Computed values

[r2SCAN molecular dynamics] adsorbate-free Cu(110), recoil ejection of Cu from the surface, kick along the outward normal to the Cu atom, which has 11 Cu-Cu bonds to the surface and lies 1.14 Å below the highest atom, 0.72 nm² cell at 0 K (remark: not checked against measurements): estimated asymptotic outward kinetic energy of Cu for an initial recoil energy of 5.978 eV = 0.24 eV, estimated asymptotic outward kinetic energy of Cu for an initial recoil energy of 7.243 eV = 1.69 eV
[r2SCAN+rVV10] unsupported 6-cation-layer ZrO2 (001) slab cleaved from the antipolar Pbca phase, planes indexed in a 10.1 × 5.3 × 5.1 Å lattice, strained by -1.5% along both in-plane axes, bare surfaces (remark: not checked against measurements): surface formation energy (mean of both faces, relative to the equally strained crystal) = 2.04 J/m2, relative energy (unstrained monoclinic P21/c bulk taken as zero) = 589.3 meV per cation, relative energy of the identically strained bulk counterpart (unstrained monoclinic P21/c bulk taken as zero) = 44.3 meV per cation, absolute vacuum-level difference between the two surfaces = 0.00 eV
[r2SCAN+rVV10//rev-vdW-DF2] reaction Ti(CH3CH(CH3)O)2(NH2)* → Ti(CH3CH(CH3)OH)(CH3CH(CH3)O)(NH)* on N/Ti-terminated TiN(100) (remark: the same calculation in rev-vdW-DF2 missed its lab check): E_TS − E_IS, with the adsorbed reactant as initial state = 1.88 eV
[B3LYP-D4/C-PCM] second transition state in the aqueous cleavage of the Si-Si bond of SiH2(OH)-Si(SiH3)3 (a cluster model of silicon) by water, 3 further explicit waters, in pure water, direct path with no adduct; at this point: H transfer: r(Si–Si_leaving) = 4.480 Å, magnitude of the imaginary frequency ν‡ = 628 cm^-1
[transition-state theory with Eckart tunneling on r2SCAN-D4//ωB97X-D3(BJ)] gas-phase reaction Hf(CH3)2Cp2 + cyclo[NHSiH2NHSiH2] → Hf(NHSiH2NHSiH2(cyclo[CHCHCHCHCH]))(CH3)2Cp, second reactant: a molecular model of a silazane ring of two Si; surface modeled: silicon nitride (remark: not checked against measurements; another of the model's groups binds in the highest saddle, which may lie too low; a structure keeps a stray imaginary mode; part of the path wasn't followed, so the barrier may be higher): base-10 logarithm of the limiting high-pressure rate constant k_∞ in cm³ molecule⁻¹ s⁻¹ at 100 °C = -27.9, base-10 logarithm of the limiting high-pressure rate constant k_∞ in cm³ molecule⁻¹ s⁻¹ at 200 °C = -25.5, base-10 logarithm of the limiting high-pressure rate constant k_∞ in cm³ molecule⁻¹ s⁻¹ at 300 °C = -23.9, base-10 logarithm of the limiting high-pressure rate constant k_∞ in cm³ molecule⁻¹ s⁻¹ at 400 °C = -22.7
[RPBE on rescaled PBEsol geometries] AlCo (Pm-3m, #221), self-supporting film (orientation (110), thickness 0.8 nm), slab of 4 atomic layers, ordered N adlayer (8.9 atoms/nm²) on the top surface (remark: this method missed its lab check on elements' work functions): mean work function φ (upper and lower surfaces) = 5.01 eV
[rev-vdW-DF2] cyclo[CH(SiI2)CHCHCHCH](ad) → C5H5(ad) + SiI2(ad) reaction on the Si termination of TiSi(210) (unit cell with b < c < a) (remark: close to its periodic image, so may depend on the cell's size; the saddle is mainly another motion than the bond's breaking; further bonds break past the saddle): breaking Si-C bond distance at the TS = 2.03 Å, imaginary frequency of the transition state (magnitude, rigid slab) = 23 cm^-1, net Bader charge of the adsorbate at the transition state = -1.07 e, ZPE correction to the forward barrier = 0.01 eV
[ωB97M-V//ωB97X-D3(BJ)] cleavage of the CrOF2–F bond in gas-phase CrOF3 (remark: not checked against measurements): BDE(0 K) = 3.40 eV